crystal, symmetry, functional, incompressibility [GPa]
RbIn3Ta3WO12, R-3m, r2SCAN meta-GGA, 145